Computed values

Q: What does BEEF-vdW give for a neutral Zr vacancy in Zr2Cu2Zn (P4/mbm) (30-atom cell)?
A: The average DOS within approximately ±0.4 eV of the Fermi level is 0.975 states/eV per atom.

Task: estimate the DFT-r2SCAN result for A15 Mo₃Sn (Pm3̄n).
Answer: average DOS within approximately ±0.4 eV of the Fermi level 0.554 states/eV per atom

Q: What does DFT (LDA) give for B substituting for O in La2BiO2 (I4/mmm) (10% B)?
A: The average DOS within approximately ±0.4 eV of the Fermi level is 0.225 states/eV per atom.

Task: estimate the HSE12s result for orthorhombic GaB₄P₄Sb (Imm2).
Answer: average DOS within approximately ±0.4 eV of the Fermi level 0.011 states/eV per atom

Q: What does HSE12s give for trigonal CoAu₃Al₆ (P3m1)?
A: The average DOS within approximately ±0.4 eV of the Fermi level is 0.173 states/eV per atom.

Q: What does DFT-r2SCAN give for cubic CrFe₄Rh (F4̄3m)?
A: The average DOS within approximately ±0.4 eV of the Fermi level is 0.942 states/eV per atom, the spin polarization near the Fermi level is 38.97 % and the largest on-site spin moment is 3.221 μB.

Task: estimate the DFT-r2SCAN result for a neutral Hf-on-Nb antisite in LaHfNbN3 (P21/m) (24-atom cell).
Answer: average DOS within approximately ±0.4 eV of the Fermi level 0.299 states/eV per atom

Q: What does BEEF-vdW give for tetragonal CaCrNiAs₂ (I4̄m2)?
A: The average DOS within approximately ±0.4 eV of the Fermi level is 0.542 states/eV per atom, the spin polarization near the Fermi level is 40.01 % and the largest on-site spin moment is 2.272 μB.